Computed values

(110)-oriented tetragonal Fe2CoPd surface (P4/mmm, tetragonal), thickness t = 3.8 Å | GGA-PBEsol | work function 4.75 eV
(110)-oriented Heusler TiFe2Sn surface (Fm-3m, cubic), thickness t = 4.2 Å | SevenNet-l3i5 (machine-learned potential) | E_surf 1.05 J/m^2
monoclinic HfNbS4 (P2/m, monoclinic), isolated sheet, 1-layer-thick film | GGA-PBEsol | work function 5.44 eV
rhombohedral SnSb2Te4 (R-3m, rhombohedral), isolated sheet, 2 layers thick | r2SCAN+rVV10 | calculated E_gap 0.46 eV
(110)-oriented tetragonal Mg2CdO3 surface (I4/mmm, tetragonal), thickness t = 8.9 Å | PBE0@PBE | calculated E_gap 3.61 eV
monoclinic Ge2NPO (Cc, monoclinic) | GGA-PBEsol (remark: without LO-TO splitting) | highest optical phonon frequency at Γ 752 cm-1
LiCd (Fd-3m), (110) surface, 9.2 Å film | LDA | E_surf 0.89 J/m^2
(010)-oriented orthorhombic In2AlN3 surface (Imm2, orthorhombic), thickness t = 5.1 Å | GGA-PBEsol | ionisation energy 4.75 eV
Fe2CoNi2 (Cm), Mn substituting for Fe (next to 2 Co, 4 Fe and 6 Ni), 25% Mn | r²SCAN | spin polarization ratio near the Fermi energy -62.79 % | M_tot per cell 18.47 μB | maximum site-projected spin moment 3.458 μB
HfMoN2 (P-6m2), neutral N vacancy, 36-atom cell | GGA-PBEsol | electronic density of states near the Fermi level (within about 0.4 eV) 0.454 states/eV per atom
orthorhombic Ti2GaAl (Pmmm, orthorhombic) | r²SCAN | formation energy -0.50 eV/atom
(11-20)-oriented rhombohedral Cd2Zn3S5 surface (R3m, rhombohedral), thickness t = 7.8 Å | Stillinger-Weber (force field) | E_surf 1.04 J/m^2
BaMgC2O6 (R-3m), (11-20) surface, 5.1 Å film | GGA-PBE | electron affinity χ 2.44 eV
trigonal Ti8AlVC3N3 (P3m1, trigonal) | PET-OMAD-S (machine-learned potential) | elastic stiffness constant C44 68.32 GPa | highest zone-center phonon frequency of the computed cell 671.8 cm-1 | mixing energy relative to Ti8Al2C3N3 and Ti8V2C3N3 in the P3m1 structure 3.006 meV/atom
(10-10)-oriented hexagonal ZnTe surface (P63mc, hexagonal), thickness t = 7.4 Å | HSE06@PBE | electron affinity χ 3.04 eV; vs lab value: ZnTe (F-43m): electron affinity 3.5 eV (300 K)
orthorhombic MoW3Se2Te6 (Pmm2, orthorhombic) | rev-vdW-DF2 | mixing energy relative to Mo2SeTe3 and W2SeTe3 in the Pmm2 structure 4.850 meV/atom
(001)-oriented monoclinic TaMoO4 surface (P21/c, monoclinic), thickness t = 9.9 Å | GGA-PBE | average distance from each atom to its closest neighbor 1.956 Å | geometric slab thickness excluding atomic radii 10.08 Å | shortest interatomic contact 1.890 Å
NaCl-type GaN | LDA | calculated energy gap between occupied and unoccupied states 0.061 eV
(11-20)-oriented rhombohedral Li2NbBiO6 surface (R-3, rhombohedral), thickness t = 7.8 Å | HSE06@PBE | calculated E_gap 2.58 eV
Pb3SnS4 (P4/mmm), neutral S vacancy (next to 5 Pb and 1 Sn), 32-atom cell, from the pure elements | GGA-PBE | ΔEf 1.92 eV
(100)-oriented tetragonal PtNiAl2 surface (I4/mmm, tetragonal), thickness t = 6.2 Å | r²SCAN | E_surf 1.48 J/m^2
tetragonal HfZrN2 (P4/mmm, tetragonal), B substituting for N (next to 2 Hf and 4 Zr), 1 out of 16 | GGA-PBEsol | electronic density of states near the Fermi level (within about 0.4 eV) 0.302 states/eV per atom
NaSi2N3 (Cmc21), (110) surface, 14.3 Å film | GGA-PBEsol | average distance from each atom to its closest neighbor 1.815 Å | geometric slab thickness excluding atomic radii 13.32 Å | shortest interatomic contact 1.648 Å
Sn4GeS3Te2 (R3m), (010) surface, 8.3 Å film | LDA | ionisation energy 4.80 eV
cubic K2TaNbO6 (Fm-3m, cubic), neutral vacancy on the O sublattice, 30-atom supercell, referenced to the pure elements | GGA-PBEsol | ΔEf 5.81 eV
CrF2 (P21/c), O substituting for F, under -1.2% of biaxial strain in the (100) plane, 4.17% O | GGA-PBEsol | cell length a 3.495 Å | lattice parameter b 4.615 Å | cell length c 5.445 Å | mean distance between the dopant and its 2 nearest neighbours 1.919 Å | relative variation of the volume per atom -3.043 %
4H-SiC (P63mc), neutral C vacancy (site 1 of 2), 32-atom cell | HSE06@PBE | calculated widest band gap in the vicinity of the Fermi level 1.428 eV | calculated energy gap between occupied and unoccupied states 0.347 eV; vs lab value: undoped SiC (4H, P63mc): band gap 3.26 eV (below 5 K)
CaO, (001) thin film, around 14 angstroms thick, outermost calcium swapped out for strontium | GGA-PBEsol | ionisation energy 2.99 eV
monoclinic ZrTiSe4 (P2/m, monoclinic), isolated sheet, 2 layers thick | LDA (remark: doubtful) | work function 5.63 eV
K2Pt4Se3S3 (Cm) | GGA-PBE (remark: doubtful) | CBM effective mass 0.42 mₑ
(100)-oriented orthorhombic TaNb3N4 surface (Imm2, orthorhombic), thickness t = 7.4 Å | GGA-PBE | calculated E_gap 0.00 eV
GeSiO4 (C2221), N substituting for O (site 1 of 2), 1 in 16 | HSE06@PBE | calculated energy gap between occupied and unoccupied states 3.047 eV | M_tot per cell 1 μB | maximum site-projected spin moment 0.297 μB